Computed values

W3Si4 [I4/mmm, #139], (100) face, 6.3 Å film
functional: BLYP
density of states within about 0.2 eV of the Fermi level: 0.680 states/eV per atom

BaFeRhAs2 [I-4m2], (100) surface, 6.0 Å film
functional: mTASK
density of states within about 0.2 eV of the Fermi level: 0.296 states/eV per atom
spin polarisation near the Fermi level: 4.34 %
largest spin moment on one atom: 3.132 μB

Bi3InTe4 [I4/mmm, #139]
functional: HSE03
density of states within about 0.2 eV of the Fermi level: 0.482 states/eV per atom

InCo2Nb2 [P4/mbm, #127]
functional: r²SCAN-L
density of states within about 0.2 eV of the Fermi level: 0.737 states/eV per atom

TaPd5Al4 [P4/mmm], (101) surface, 5.8 Å film
functional: HSE06
density of states within about 0.2 eV of the Fermi level: 0.440 states/eV per atom

Pd4Ag3Ga [I4/mmm], (100) surface, 4.2 Å film
functional: r²SCAN
density of states within about 0.2 eV of the Fermi level: 0.177 states/eV per atom

PtNiZn3 [C2/c], (001) surface, 6.4 Å film
functional: r²SCAN
density of states within about 0.2 eV of the Fermi level: 0.458 states/eV per atom

InY3Mg2 [P-3m1, #164]
functional: r²SCAN+SOC
density of states within about 0.2 eV of the Fermi level: 0.801 states/eV per atom

Nb2Mo3 [R-3m], (10-11) surface, 11.2 Å film
functional: rMS-RPBEl
density of states within about 0.2 eV of the Fermi level: 0.799 states/eV per atom

OsCeSi3 [I4mm, #107], (100) face, 6.2 Å film
functional: PBEsol
density of states within about 0.2 eV of the Fermi level: 1.579 states/eV per atom

Ir2SrSi2 [I4/mmm, #139], (100) face, 12.3 Å film
functional: BLYP
density of states within about 0.2 eV of the Fermi level: 0.467 states/eV per atom

Al3NbTi2 [P-3m1, #164], (11-20) face, 9.0 Å film
functional: v2-sregTM
density of states within about 0.2 eV of the Fermi level: 0.866 states/eV per atom